With HSE06, we obtain for In₄Pb₃GeTe₄ [Cm, monoclinic] (remark: doubtful: it includes the strain energy of another functional's geometry) a mixing energy relative to InGeTe and InPbTe in the R3̄m structure of -0.340 meV per atom.